formula; space group; system; functional; remark; result
wurtzite AlN; P63mc; Be on Al's site next to Ge on Al's site, charge -1, spin 1/2, about Cs symmetry; PBEsol on HSE06 geometries; this charge is never the stable one; "combined contribution of all aluminum atoms to the net spin magnetisation 0.22 electrons; combined contribution of all beryllium atoms to the net spin magnetisation 0.01 electrons; combined contribution of all germanium atoms to the net spin magnetisation 0.22 electrons; combined contribution of all nitrogen atoms to the net spin magnetisation 0.54 electrons"
α-Al2O3; R-3c; Mn on Al's site, charge 0, spin 2, about C1 symmetry; DD-PBE0 on HSE06 geometries; -; "combined contribution of all aluminum atoms to the net spin magnetisation 0.02 electrons; combined contribution of all manganese atoms to the net spin magnetisation 3.75 electrons; combined contribution of all oxygen atoms to the net spin magnetisation 0.23 electrons"